Computed values

Calculations on a C atom (in C2H5; bonded to 2 H and C, and to Si of the surface; one of 2 alike) of reacted GaEt3 (split into C2H5Ga (on N) and 2 × C2H5 (on Si)) on adsorbate-free β-Si₃N₄(0001) (θ = 0.67 nm⁻²) with HSE06 ΔSCF on r2SCAN+rVV10 geometries (remark: its lab check passed, but had no case like this; the surface is metastable, as it has a lower form; other products may be lower) yield a C 1s binding energy (referenced to the vacuum level of the adsorbate-free surface, calibrated to one measured line) of 289.15 eV.
With HSE06 ΔSCF on r2SCAN+rVV10 geometries, we obtain for a C atom (bonded to H, O and 2 C) of intact adsorbed AlMe2(OiPr) on pristine (1̄11) facet of m-HfO₂ (θ = 0.76 nm⁻²) (remark: its lab check passed, but had no case like this) a C 1s binding energy (referenced to the vacuum level of the adsorbate-free surface, calibrated to one measured line) of 291.89 eV.